Computed values

ordered Cd₀.₅Hg₀.₅IrO₃ in #38; r2SCAN (remark: doubtful: it includes the strain energy of another functional's geometry); mixing energy relative to CdIrO₃ and HgIrO₃ in the Cmcm structure: 3.947 meV per atom
ZrTi₂N₃ in #139; LDA; density of states within about 0.4 eV of the Fermi energy: 0.406 states/eV per atom
(112̄0) SnGe₂SeTe₂ surface in #156, 8.4 Å slab; LAK; valence band maximum below the vacuum level: 4.87 eV
PbSrNb₂O₆ in #65; r2SCAN; unit cell dimension a: 5.726 Å; b-axis lattice constant: 5.729 Å; unit cell dimension c: 8.090 Å
Al2BP3 in I-4m2, neutral P interstitial, 30-atom cell, from the pure elements; PBE (remark: doubtful: it includes the strain energy of another functional's geometry); formation energy: 0.77 eV
protactinium tetrabromide in #141; r2SCAN; theoretical band gap: 0.59 eV
(110) RuIr surface in #123, 9.6 Å slab; PBE; mean distance to the closest neighbouring atom: 2.649 Å; slab thickness d between the centres of the outermost atoms: 7.534 Å; minimum atomic pair distance r_min: 2.625 Å
ordered Ba₀.₇₅Sr₀.₂₅FCl in #107; SevenNet-l3i5 (machine-learned potential); transverse acoustic velocity v_T in polycrystalline form: 1.934 km s⁻¹; elastic Debye temperature θ_D: 225.4 K
Ti₂CN in #47; LDA; density of states within about 0.4 eV of the Fermi energy: 0.317 states/eV per atom
Ga₂AlPAs₂ in #119, substitutional mercury on the aluminum site, 1-in-5 replacement; r2SCAN (remark: doubtful: it includes the strain energy of another functional's geometry); ΔE_sub: 2.41 eV
Mg₂CdPAs in #156, substitutional aluminum on the cadmium site, 1-in-6 replacement; PBE; unit cell dimension a: 4.245 Å; unit cell dimension c: 6.784 Å; avg. dopant–NN distance (4 neighbors): 2.486 Å; atomic volume change ΔΩ/Ω_0: -0.374 %
(010) MnP-type platinum silicide surface, 9.0 Å slab; optB88-vdW; workfunction: 5.20 eV; vs expt.: PtSi (Pnma): work function = 5.4 eV (approximate mid-value of reported values)